Computed values

orthorhombic CrUC₂ (space group Pnma) was studied in r2SCAN meta-GGA, where its DOS-weighted average of E − EF over occupied C 2p states equals -3.35 eV.